Calculated properties

Mg7Pd2Ga2 [C2/m, No. 12], (001) slab by r2SCAN -> surface energy 1.00 J/m2
C4N6 [Cmce] by HSE06 -> least vertical distance from the electrons' band to the next, near its edge, in HSE06, up to 5 eV 0.07 eV, mean mass of the heavier carrier in HSE06 4.32 mₑ
Pr2NI [P63/mmc, No. 194], (0001) slab by r2SCAN -> work function 3.73 eV
Li3Zn2SbO6 [C2/m, No. 12] by r2SCAN -> bulk modulus 115 GPa